Simulation summary

compound; space group; system; observed; method; remark; result
Sc2In2GaN5; Cm; O substituting for N (site 4 of 5), 1 in 15; -; PBE; -; "calculated widest gap near the Fermi level 1.531 eV; calculated gap between filled and empty levels 0.000 eV"
zinc-blende cadmium(II) telluride(110) surface; F-43m; 14.0-Å-thick slab; CdTe (zinc blende, F-43m): electron affinity = 4.28 eV (300 K); PW91; -; electron affinity 4.06 eV
ZrTiSi2(100) surface; Pmn21; 7.5-Å-thick slab; -; PBE; -; density of states within about 0.2 eV of the Fermi level 0.582 states/eV per atom
TaS4; P4/mcc; -; -; r2SCAN; -; density of states within about 0.4 eV of the Fermi level 0.219 states/eV per atom
vanadium(IV) selenide (VSe2); P-3m1; two-dimensional structure, 3 layers thick; -; vdW-DF; -; density of states within about 0.2 eV of the Fermi level 0.982 states/eV per atom
TiO2; P3121; P substituting for O, 1 in 18; -; PBE+U; -; "net spin moment of the cell 1 μB; largest spin moment on one atom 0.812 μB"
HfZrNbN3; Imm2; -; -; PET-OMAD-S (machine-learned potential); -; formation energy -1.71 eV per atom
ZrTi3O8; P2; N incorporated on the O sublattice (NO) (site 3 of 4), 1/16 substitution; -; PBEsol; -; "net spin moment of the cell 1 μB; largest spin moment on one atom 0.540 μB"
NaGa4; I4/mmm; Cd substituting for Na, 1 in 5; -; PBEsol; -; substitution energy 1.14 eV
Fe2CoAl(110) surface; P4/mmm; 7.7-Å-thick slab; -; PBE; -; work function 4.40 eV
BiSbSe2Te; R3m; sheet, 2 layers; -; r2SCAN+D4; doubtful; ionization potential 5.44 eV
GeAsSe; Pnna; two-dimensional structure, 3 layers thick; -; r2SCAN+D3(BJ); -; calculated smallest direct gap 2.091 eV